formula, symmetry, functional, opposite-spin valence band edge below the VBM [eV], spin splitting between the conduction band edges [eV]
CuPd2O5, C2/c, r²SCAN+U, 0.21, 0.04
Sc2CrF8, C2/m, r²SCAN+U, 4.85, 0.49
Cs2CuFe3F12, P-1, r²SCAN+U, 1.01, 0.36
EuBe3O4, P-62c, r2SCAN, 3.93, 0.17
PaUO4, I41/amd, r²SCAN+U, 3.75, 0.19
ZnNiTiO(PO4)2, Pnma, r²SCAN+U, 0.09, 0.01
trirutile-type lithium hexafluoromolybdate(IV), -, r²SCAN+U, 2.72, 1.16
Rb3Sc2US6, C2/m, r²SCAN+rVV10, 2.29, 0.18
PbCuPdF6, C2, r²SCAN+U, 0.01, 0.31
FeTa2F12, P-1, r²SCAN+U+rVV10, 2.08, 0.11
SrMnPuO6, P-31c, r²SCAN+U, 0.55, 0.79
CsSrVI6, C2, r²SCAN+U+rVV10, 0.10, 1.30